Crystal & Method & Result \\
\hline
film of perovskite SrBiO₃(101̄) on cubic CdSe(110) & r²SCAN+rVV10 & work of separation 0.98 J/m²; shortest distance across 1.79 Å; interface dipole -0.50 eV \\
Rh2Si on Si(001), with segregated Hf & r2SCAN & interface energy 0.04 J/m² \\